Relaxed structures from a DFT study of these cases:
- tricarbonyl(trimethylenemethane)ruthenium adsorbed on a full inhibitor layer of diethyl sulfide (bound by Et2S → C2H5S* + C2H5*; 2.2 per nm²) on bare TiN(100)
- the reaction [C2H5S]* + Ru(tmm)(CO)3 → [C2H5S]Ru(tmm)(CO)2* + CO (Ru(tmm)(CO)3 = tricarbonyl(trimethylenemethane)ruthenium) at a full inhibitor layer of diethyl sulfide (bound by Et2S → C2H5S* + C2H5*; 2.2 per nm²) on bare TiN(100)
- the reaction Ru(tmm)(CO)3 → Ru(tmm)(CO)2* + CO* (Ru(tmm)(CO)3 = tricarbonyl(trimethylenemethane)ruthenium) at a full inhibitor layer of diethyl sulfide (bound by Et2S → C2H5S* + C2H5*; 2.2 per nm²) on bare TiN(100)
- tricarbonyl(trimethylenemethane)ruthenium adsorbed on a full inhibitor layer of diethyl sulfide (bound by Et2S → C2H5S* + C2H5*; 2.2 per nm²), less one molecule per cell, on bare TiN(100)
- the reaction Ru(tmm)(CO)3 → Ru(tmm)(CO)2* + CO* (Ru(tmm)(CO)3 = tricarbonyl(trimethylenemethane)ruthenium) at a full inhibitor layer of diethyl sulfide (bound by Et2S → C2H5S* + C2H5*; 2.2 per nm²), less one molecule per cell, on bare TiN(100)
- the reaction [C2H5S]* + Ru(tmm)(CO)3 → [C2H5S]Ru(tmm)(CO)2* + CO (Ru(tmm)(CO)3 = tricarbonyl(trimethylenemethane)ruthenium) at a full inhibitor layer of diethyl sulfide (bound by Et2S → C2H5S* + C2H5*; 2.2 per nm²), less one molecule per cell, on bare TiN(100)

They can include metastable forms and reference structures, such as a clean host or a free molecule. Learned potentials proposed many of the starting structures, and made any amorphous part.

A slab (C18H36N80O2RuS3Ti80), relaxed in r2SCAN+rVV10 with the first 80 atoms held:
220
Lattice="13.3585 0 0 0 13.3585 0 0 0 27.5" pbc="T T F"
N 0 0 6
N 6.679 0 6
Ti 4.676 0.668 6
Ti 11.355 0.668 6
N 2.672 1.336 6
N 9.351 1.336 6
Ti 0.668 2.004 6
Ti 7.347 2.004 6
N 5.343 2.672 6
N 12.023 2.672 6
Ti 3.34 3.34 6
Ti 10.019 3.34 6
N 1.336 4.008 6
N 8.015 4.008 6
Ti 6.011 4.676 6
Ti 12.691 4.676 6
N 4.008 5.343 6
N 10.687 5.343 6
Ti 2.004 6.011 6
Ti 8.683 6.011 6
N 0 6.679 6
N 6.679 6.679 6
Ti 4.676 7.347 6
Ti 11.355 7.347 6
N 2.672 8.015 6
N 9.351 8.015 6
Ti 0.668 8.683 6
Ti 7.347 8.683 6
N 5.343 9.351 6
N 12.023 9.351 6
Ti 3.34 10.019 6
Ti 10.019 10.019 6
N 1.336 10.687 6
N 8.015 10.687 6
Ti 6.011 11.355 6
Ti 12.691 11.355 6
N 4.008 12.023 6
N 10.687 12.023 6
Ti 2.004 12.691 6
Ti 8.683 12.691 6
Ti 0 0 8.112
Ti 6.679 0 8.112
N 4.676 0.668 8.112
N 11.355 0.668 8.112
Ti 2.672 1.336 8.112
Ti 9.351 1.336 8.112
N 0.668 2.004 8.112
N 7.347 2.004 8.112
Ti 5.343 2.672 8.112
Ti 12.023 2.672 8.112
N 3.34 3.34 8.112
N 10.019 3.34 8.112
Ti 1.336 4.008 8.112
Ti 8.015 4.008 8.112
N 6.011 4.676 8.112
N 12.691 4.676 8.112
Ti 4.008 5.343 8.112
Ti 10.687 5.343 8.112
N 2.004 6.011 8.112
N 8.683 6.011 8.112
Ti 0 6.679 8.112
Ti 6.679 6.679 8.112
N 4.676 7.347 8.112
N 11.355 7.347 8.112
Ti 2.672 8.015 8.112
Ti 9.351 8.015 8.112
N 0.668 8.683 8.112
N 7.347 8.683 8.112
Ti 5.343 9.351 8.112
Ti 12.023 9.351 8.112
N 3.34 10.019 8.112
N 10.019 10.019 8.112
Ti 1.336 10.687 8.112
Ti 8.015 10.687 8.112
N 6.011 11.355 8.112
N 12.691 11.355 8.112
Ti 4.008 12.023 8.112
Ti 10.687 12.023 8.112
N 2.004 12.691 8.112
N 8.683 12.691 8.112
N 6.672 0.005 10.241
Ti 4.717 0.678 10.224
Ti 11.366 0.667 10.207
N 2.674 1.331 10.234
N 9.345 1.341 10.242
Ti 0.643 1.997 10.204
Ti 7.319 1.988 10.227
Ti 3.36 3.348 10.2
Ti 10.05 3.356 10.229
N 1.333 4.017 10.24
N 8.025 4.004 10.242
Ti 6.012 4.675 10.209
Ti 12.657 4.68 10.232
N 10.695 5.342 10.245
Ti 2.025 6.045 10.235
Ti 8.739 6.007 10.217
N 6.69 6.682 10.24
Ti 4.646 7.341 10.217
Ti 11.37 7.33 10.249
N 9.358 8.016 10.248
Ti 7.345 8.693 10.233
N 5.34 9.356 10.245
Ti 3.318 9.985 10.242
Ti 10.036 10.006 10.214
N 8.012 10.688 10.239
Ti 6.008 11.387 10.226
N 3.995 12.022 10.245
N 10.676 12.023 10.238
Ti 1.978 12.676 10.234
Ti 8.633 12.698 10.222
N 5.345 2.681 10.261
N 12.023 2.667 10.266
N 4.013 5.34 10.264
N 0.01 6.677 10.257
N 2.669 8.017 10.258
Ti 0.669 8.687 10.274
N 12.028 9.345 10.272
N 1.333 10.681 10.265
Ti 12.703 11.347 10.254
N 13.353 13.354 10.266
Ti 2.671 1.333 12.208
Ti 9.326 1.328 12.225
N 3.288 3.312 12.243
Ti 1.343 4.008 12.215
Ti 8.039 4.021 12.237
Ti 6.697 6.695 12.214
Ti 7.999 10.694 12.233
Ti 4.002 12.029 12.23
Ti 10.677 12.026 12.217
N 11.287 0.64 12.253
N 0.717 2.029 12.256
N 6.08 4.71 12.261
N 8.691 6.02 12.334
Ti 0.014 6.674 12.309
N 4.713 7.325 12.31
N 11.362 7.322 12.329
Ti 9.36 8.012 12.263
Ti 5.351 9.349 12.254
N 3.346 10.032 12.339
N 9.985 10.039 12.3
Ti 1.318 10.694 12.337
Ti 13.347 0.027 12.365
N 4.654 0.689 12.35
N 7.346 2.025 12.369
Ti 12.04 2.627 12.365
Ti 5.343 2.714 12.36
N 10.025 3.315 12.359
N 12.701 4.651 12.363
Ti 4.04 5.297 12.36
N 2.032 5.995 12.362
N 0.673 8.675 12.395
N 7.351 8.687 12.394
Ti 11.973 9.378 12.385
N 5.994 11.355 12.361
N 12.664 11.37 12.403
N 2.004 12.706 12.379
N 8.67 12.696 12.374
Ti 6.652 0.022 12.524
Ti 10.697 5.324 12.529
Ti 2.714 8 12.513
H 5.325 8.702 14.491
S 12.832 1.369 14.561
S 4.815 4.003 14.557
O 0.193 6.46 14.578
C 3.242 8.016 14.62
O 1.299 10.707 14.645
C 6.435 0.033 14.667
H 3.104 2.31 14.738
H 8.599 4.022 14.675
H 1.865 4.53 14.673
C 10.453 5.212 14.66
H 9.643 10.912 14.662
H 10.997 13.192 14.749
S 11.141 9.062 14.849
H 9.929 2.092 14.937
H 3.493 6.975 14.865
H 4.145 9.984 14.893
H 5.369 13.224 14.874
H 6.647 1.055 15.008
H 11.17 4.441 14.978
H 8.377 5.744 15.023
C 4.386 8.927 15.039
H 10.798 6.163 15.084
H 7.1 11.361 15.077
C 9.056 4.899 15.174
H 2.358 8.262 15.213
C 0.07 7.345 15.33
H 8.342 12.588 15.321
C 11.42 0.595 15.415
C 3.404 3.163 15.361
C 0.681 10.016 15.361
C 7.274 12.386 15.433
C 10.143 10.431 15.51
C 2.221 4.076 15.606
C 10.347 1.589 15.817
H 8.384 9.27 15.994
H 10.81 11.16 15.969
H 1.387 3.531 16.054
H 4.681 8.811 16.09
H 9.023 4.65 16.242
H 11.819 0.07 16.286
H 9.531 1.096 16.35
H 3.778 2.744 16.297
H 2.495 4.914 16.251
Ru 13.047 8.82 16.37
H 10.756 2.374 16.456
C 9.118 9.902 16.499
H 7.057 12.376 16.509
H 8.589 10.72 16.99
H 9.6 9.296 17.264
C 12.025 7.718 18.072
H 10.952 7.856 18.088
C 12.424 10.108 18.12
H 12.376 6.701 18.199
C 0.915 8.57 18.195
H 11.363 10.32 18.173
H 1.313 7.568 18.305
H 13.086 10.945 18.309
H 1.614 9.379 18.365
C 12.881 8.793 18.45
